[r2SCAN] bixbyite diindium trioxide (Ia-3, No. 206), Cl on the O site (Cl_O), C1-symmetric defect with net charge +1: mean separation of the defect's chlorine atom from 2 neighbouring indium atoms = 2.445 Å, net μ_spin = 0 Bohr magnetons